We ran HSE on Cs₄RbAu₂Cl₃ (Amm2, No. 38) and found that its calculated smallest direct gap is 1.79 eV. We ran r²SCAN on YZn₂Ge₂ (P-3m1, No. 164) and found that its enthalpy of formation is -0.43 eV per atom. We ran PBEsol, quasi-harmonic to first order on Yb₂Sn (P6₃/mmc, No. 194) and found that its PBEsol coefficient of linear thermal expansion (CLTE) at 300 K, averaged over the three axes is 17.7 ×10⁻⁶ K⁻¹, its Grüneisen γ (PBEsol, 300 K) is 1.52 and its PBEsol temperature derivative of pressure at constant volume at 300 K is 2.37 MPa/K. We ran r²SCAN on Mg₂ZnGa₂ (I4/mmm, No. 139) and found that its enthalpy of formation is -0.03 eV per atom. We ran r²SCAN on AcPdSi₃ (I4mm, No. 107) and found that its electrical resistivity due to phonon scattering at 300 K in the direction of highest conductivity, calculated with r²SCAN is 12.74 μΩ·cm, its maximum-to-minimum directional resistivity ratio from the r²SCAN functional is 3.71, its electrical resistivity due to phonon scattering at 77 K, calculated with Ziman's formula and the r2SCAN functional is 2.13 μΩ·cm, its temperature coefficient of the phonon-limited resistivity at 300 K in r2SCAN is 0.383 % per K, its electron transport lifetime τtr at 300 K (Drude model, r2SCAN) is 11.6 fs and its intraband plasma energy at the r2SCAN level is 5.01 eV. When Ba2CuO3 (Immm) is calculated with r²SCAN, the volume per atom is 17.0 A^3/atom. We ran r²SCAN on NaPdAs (Cmcm, No. 63) and found that its volume per atom is 19.4 A^3/atom. When Zr₂NbMoHg (I4mm, No. 107) is calculated with r2SCAN+rVV10, the calculated VBM–CBM gap is 0.00 eV. We ran r2SCAN+rVV10 on cotunnite-type SrH2 (Pnma) and found that its highest hole effective mass in any crystal direction is 5.49 m₀, its splitting between the top two valence bands at the VBM is 0.73 eV, its smallest splitting between the lowest and next conduction bands near the conduction band minimum is 0.00 eV and its smallest separation ΔE_min to the next band for near-edge hole states is 0.24 eV. When SrHg2F6 (I4/mmm) is calculated with r²SCAN, the magnetization M is 0.00 μB per atom. When SrGa2SbH2 (Cm) is calculated with G0W0 with spin-orbit coupling, the calculated VBM–CBM gap is 1.31 eV. We ran r²SCAN on TaTc3C (Pm-3m) and found that its magnetization M is 0.00 μB per atom. When NaAlSeS (Ima2, No. 46) is calculated with r²SCAN, the electronic contribution to the dielectric constant is 4.67. When Ag₂HgI₃Cl (P1, No. 1) is calculated with r²SCAN, the volumetric mass density is 5.48 g/cm3, the decomposition energy ΔEd (compound minus competing phases) is 15 meV/atom and the energy of cohesion is 2.03 eV per atom. When SrUON₂ (P4/mmm, No. 123) is calculated with r²SCAN, the calculated VBM–CBM gap is 0.70 eV. We ran r²SCAN on chalcopyrite NaPN2 (I-42d) and found that its ratio of the largest to the smallest principal lattice thermal conductivity at 300 K calculated with r2SCAN is 1.1, its κ_lat along the lowest-conductivity axis (T = 300 K, r²SCAN) is 16.68 W/m-K, its r2SCAN Boltzmann-equation mean phonon linewidth relative to frequency at 300 K is 1.3 %, its r2SCAN Boltzmann-transport lattice thermal conductivity κl along the best-conducting direction at 300 K is 18.31 W/m-K, its thermal-conductivity-weighted median phonon mean free path at 300 K from r2SCAN BTE calculations is 68.9 nm and its average LTC at 300 K excluding isotope scattering, from r2SCAN Boltzmann transport calculations is 17.77 W/m-K. We ran r2SCAN+rVV10 on Ag₄CuI₄Br (P2₁, No. 4) and found that its volume per atom is 31.8 A^3/atom. When Nb₅B₈Cl₂ (Immm, No. 71) is calculated with r2SCAN+rVV10, the volumetric mass density is 5.86 g/cm3, the decomposition energy ΔEd (compound minus competing phases) is 47 meV/atom, the energy of cohesion is 6.69 eV per atom and the N(EF) is 0.31 per eV per atom. When MgCdGeSe₄ (Pnma, No. 62) (gap: G0W0, wavelength: 589, thickness: 500) is calculated with r2SCAN with independent particles and G0W0's gap, the spread in the absorption edge across light polarizations is 0.21 eV, the α(589 nm) is 0.00 per μm, the maximum theoretical power conversion efficiency (PCE) of a solar absorber layer 500 nm thick is 5.2 % and the high-frequency dielectric constant ε∞ in the independent-particle approximation is 6.41. When NbTcSb (F-43m, No. 216) is calculated with r²SCAN, the magnetization M is 0.00 μB per atom. When SnNbS2 (R-3m) is calculated with GGA-PBE, the magnetization M is 0.00 μB per atom. When GaAsCl (P-3m1) is calculated with r2SCAN+rVV10, the DOS effective mass of electrons mde is 0.48 m₀, the m*e along the lightest axis is 0.11 m₀, the energy of the next band above the CBM at the same k-point, relative to the CBM is 1.01 eV, the hole density-of-states effective mass is 1.61 m₀, the hole effective mass in the lightest direction is 0.43 m₀ and the highest hole effective mass in any crystal direction is 14.97 m₀. We ran r2SCAN+D4 on Bi₂OS₂ (C2/m, No. 12) and found that its magnetization M is 0.00 μB per atom. When RaH₂ (P4/nmm, No. 129) is calculated with time-dependent LDA, the main EELS peak energy (TDDFT) is 23.2 eV.